1. Zr$_{7}$HfO$_{12}$S$_{4}$ (#4): DFT (r2SCAN) shear modulus μ 97 GPa, E-modulus 250 GPa